Al5 Ni2 Pt2 Ru1(110) surface (space group P4mm, no. 99) (8.5 Å thick film) was studied in HSE06 (remark: doubtful: it includes the strain energy of another functional's geometry), where its surface energy σ equals 1.63 J/m^2.
The (001) surface of HfO2 (space group Pbcn) (10.4 Å film) was studied in LDA (remark: doubtful: it includes the strain energy of another functional's geometry), where its surface energy σ equals 1.90 J/m^2.
Within PBEsol, the (100) surface of In3Al2AsSb4 (space group C2) (14.9 Å film) is found to have a surface energy σ of 0.65 J/m^2.
Within WC, Cd1 S2 Zn1(010) surface (space group Pna2_1, no. 33) (11.9 Å thick film) (remark: doubtful: it includes the strain energy of another functional's geometry) is found to have a surface energy σ of 0.49 J/m^2.
Within revTPSS, Al1 Sb1 Te3(100) surface (space group P-1, no. 2) (8.1 Å thick film) (remark: doubtful: it includes the strain energy of another functional's geometry) is found to have a surface energy σ of 0.06 J/m^2.
Within PBEsol, Co1 Cu1 Pd1 Sn1(11-20) surface (space group P3m1, no. 156) (7.8 Å thick film) is found to have a surface energy σ of 0.46 J/m^2.
Within PET-OMat-S (machine-learned potential), Br1 O2 Sr1 Tl1(010) surface (space group P2_1/m, no. 11) (8.7 Å thick film) is found to have a surface energy σ of 0.32 J/m^2.
Within PBEsol, As1 In4 Sb3(010) surface (space group C2/m, no. 12) (4.2 Å thick film) is found to have a surface energy σ of 0.45 J/m^2.
Within PBEsol, Nb2 O7 Sr2(110) surface (space group C2/m, no. 12) (5.6 Å thick film) is found to have a surface energy σ of 0.62 J/m^2.
Within r2SCAN, Ag1 Ca4 Cu1 N2(010) surface (space group Amm2, no. 38) (5.3 Å thick film) is found to have a surface energy σ of 1.18 J/m^2.
Ru5 Si4 Ti1(110) surface (space group P4/mmm, no. 123) (6.2 Å thick film) was studied in MACE-MPA-0 (machine-learned potential), where its surface energy σ equals 1.92 J/m^2.
The (101) surface of ZrTa2Fe3 (space group P4/mmm) (11.6 Å film) was studied in SevenNet-l3i5 (machine-learned potential), where its surface energy σ equals 2.10 J/m^2.
Within LDA, Al5 Ga4 Zn1(110) surface (space group P2/m, no. 10) (8.1 Å thick film) (remark: doubtful: it includes the strain energy of another functional's geometry) is found to have a surface energy σ of 0.85 J/m^2.
Co1 Ni2(001) surface (space group I4_1/amd, no. 141) (5.2 Å thick film) was studied in BEEF-vdW (remark: doubtful: it includes the strain energy of another functional's geometry), where its surface energy σ equals 2.40 J/m^2.
As1 Cu1 Zn1(11-20) surface (space group P6_3mc, no. 186) (6.2 Å thick film) was studied in r2SCAN+SOC (remark: doubtful: it includes the strain energy of another functional's geometry), where its surface energy σ equals 0.68 J/m^2.
The (10-11) surface of Co2Ni2Cu3 (space group R-3m) (8.5 Å film) was studied in PBEsol, where its surface energy σ equals 2.35 J/m^2.